First-principles data

| compound | space group | system | theory | remark | compression modulus [GPa] |
|---|---|---|---|---|---|
| tetragonal ZnHgSeTe | No. 115 | - | Stillinger-Weber (force field) | - | 51 |
| MgZn4S3Te2 | R3m | - | PET-OMat-S (machine-learned potential) | - | 51 |
| Y5P | R-3m | - | PBEsol | - | 45 |
| tetragonal Sc2ZnGeN4 | No. 121 | on the lattice of ZnIn2GeN4 | PBEsol | - | 132 |
| hexagonal FeScSb | No. 186 | - | SevenNet-0 (machine-learned potential) | doubtful: it relaxed to a cell whose proportions differ from the given one's by over 8% | 85 |
| cubic Zn6Mo | No. 225 | - | PBEsol | - | 111 |
| vacancy-ordered double perovskite SnCs2Cl6 | - | - | PET-OMat-S (machine-learned potential) | - | 8 |
| cubic RhBaRbF6 | No. 216 | - | PET-MAD-S 1.6 (machine-learned potential) | - | 44 |
| orthorhombic Al3Ru4W | No. 65 | - | PET-MAD-S 1.6 (machine-learned potential) | - | 208 |
| hexagonal ZnV4C2As | No. 187 | - | r2SCAN | - | 182 |
| Ca2Ni3 | P-3m1 | - | HSE06 | - | 41 |
| triclinic BiSb3P4S4 | No. 1 | - | MACE-MPA-0+D3(BJ) (machine-learned potential) | - | 23 |
| Na2Nb2Se3S | P3m1 | - | PBEsol | - | 71 |
| tetragonal Sn2HgMgAs4 | No. 82 | - | r2SCAN | - | 54 |
| tetragonal Au5Ta3 | No. 123 | - | SevenNet-0 (machine-learned potential) | - | 198 |
| tetragonal RuNb7 | No. 139 | - | HSE06 | - | 203 |